First-principles data

m-hafnia, complex formed by a tungsten dopant on a hafnium site and a calcium dopant on a hafnium site (WHf–CaHf), charge +1, spin 1/2, about C1 symmetry, nucleus: Hf with 7 O at 2.04 to 2.20 Å, 2.09 Å from the atom with the most spin
functional: r2SCAN on HSE06 geometries
remark: this charge is never the stable one; the isotropic part lacks core polarization
isotropic hyperfine coupling constant of ¹⁷⁷Hf: -21.7 MHz
¹⁷⁷Hf anisotropic hyperfine parameter b (A∥ = a + 2b): -0.72 MHz